NiAs-type MgS by PET-OMAD-S (machine-learned potential) → energy relative to zinc blende -49.21 meV/atom
CoN in P-6m2 by MACE-MPA-0 (machine-learned potential) → energy relative to zinc blende 269.8 meV/atom